Computed values

praseodymium titanate (Fd3̄m) was studied in HSE06, where its ΔEf equals -3.37 eV per atom.

Lu₂SnO (Cmcm) was studied in HSEsol, where its calculated Eg equals 0.00 eV.